r²SCAN predicts that Gd₃In₅O₁₂ in Ia-3d has an electrons per atom (filled shells, Gd 5d) of 1.1, a band centre from the valence band top (filled shells, Gd 5d) of -2.45 eV, an electrons per atom (filled shells, Gd 4f) of 7.1, a band centre from the valence band top (filled shells, Gd 4f) of -2.60 eV, an electrons per atom (filled shells, In 5s) of 0.6 and a band centre from the valence band top (filled shells, In 5s) of -4.49 eV.